DFT results

vdW-DF2 run on double perovskite Ba2CoMoO6, external pressure of 5 GPa finished: net moment = 0.3 μB per atom
GGA-PBEsol run on FeMnNi9Pt (P4mm), +3.6% [110]/[001] shear strain finished: net moment = 1.0 μB per atom
PW91 run on H3KMn (Pm-3m) finished: net moment = 0.0 μB per atom
GGA-PBEsol run on Heusler TiCo2Sn (Fm-3m), at 4.5 GPa finished: net moment = 0.5 μB per atom [expt.: TiCo2Sn (L2_1 Heusler, Fm-3m) at ambient pressure: saturation moment per atom 0.5 μB]
PBE+U run on CoF5Ga (Cmcm) finished: net moment = 0.0 μB per atom
GGA-PBE run on BiMn6Sn (P-6m2) finished: net moment = 1.3 μB per atom
PBE+U run on CaFeCO4 (Cccm) finished: net moment = 0.0 μB per atom
GGA-PBEsol run on Co5La (P6/mmm), same cell size and shape as LaPt5 finished: net moment = 1.3 μB per atom [expt.: unstrained Co5La (CaCu5 type, P6/mmm): saturation moment per atom 1.18 μB]